First-principles data

When 8H-SiC (+2% biaxial strain in the (0001) plane) is calculated with PBEsol, the lattice strain Δd/d0 of the (0001) planes is -0.405 %.
We ran PBEsol on Zr2AgC (P63/mmc) (-1% biaxial strain in the (0001) plane) and found that its lattice strain Δd/d0 of the (0001) planes is 0.731 %.
When trigonal YInScN3 (P-3m1, no. 164) (+0.75% biaxial strain in the (0001) plane) is calculated with PBE, the lattice strain Δd/d0 of the (0001) planes is -0.373 %.
When CuGaSe2 (P63/mmc) (+1.5% biaxial strain in the (0001) plane) is calculated with PBEsol, the lattice strain Δd/d0 of the (0001) planes is -0.517 %.
We ran PBE+D3(BJ) on HfZrS4 (P-3m1) (+3% biaxial strain in the (0001) plane) and found that its lattice strain Δd/d0 of the (0001) planes is -1.285 %.
We ran PBEsol on rhombohedral ordered HgSe0.25Te0.75 (R3m, no. 160) (-4.5% biaxial strain in the (0001) plane) and found that its lattice strain Δd/d0 of the (0001) planes is 3.999 %.
We ran PBEsol on berlinite (AlPO4) (P3_121, no. 152) (+1.6% biaxial strain in the (0001) plane) and found that its lattice strain Δd/d0 of the (0001) planes is -0.335 %.
When trigonal Ge2SbAsTe5 (P3m1, no. 156) (-1% biaxial strain in the (0001) plane) is calculated with rev-vdW-DF2, the lattice strain Δd/d0 of the (0001) planes is 1.072 %.